DFT results

[rSCAN] ordered TaSe₀.₇₅S₁.₂₅ [R3m, no. 160] (remark: doubtful: it includes the strain energy of another functional's geometry): energy relative to the Cm order with 58% unlike pairs = 2.382 meV/atom
[GFN1-xTB (tight binding)] Ga2Al2BAs5 [P1], P1 order with 63% unlike pairs (remark: doubtful: it includes the strain energy of another functional's geometry): energy relative to the Cm order with 58% unlike pairs = -0.511 meV/atom
[PET-MAD-S 1.6 (machine-learned potential)] Nb4Se3S5 [Cm], Cm order with 50% unlike pairs (remark: doubtful: it includes the strain energy of another functional's geometry): energy relative to the Cm order with 58% unlike pairs = -0.195 meV/atom